Simulation summary

Formula	Space group	Case	Functional	Remark	Result
SrW2O6	C2/m, No. 12	(001) in-plane biaxial strain of -1.5%	hybrid DFT (HSE06)	-	volume 13.7 Å³/atom
SrInCuS3	Cmcm, No. 63	-	DFT (LDA)	-	lowest optical phonon at the zone centre (negative if imaginary) 46.95 cm⁻¹
Cs2PbF2Cl2	I4/mmm, No. 139	-	AM05	doubtful: it includes the strain energy of another functional's geometry	formation energy -2.11 eV/atom
ZnAg2SiTe4	I-42m, No. 121	-	DFT (PBEsol)	doubtful: the gap is so narrow that the bands may be crossed or inverted	calculated smallest direct gap 0.078 eV